Computed values

GGA-PBEsol gives ordered Sr0.5Ca0.5Y2O4 (Amm2, no. 38) an atomic volume of 14.2 Å³ per atom.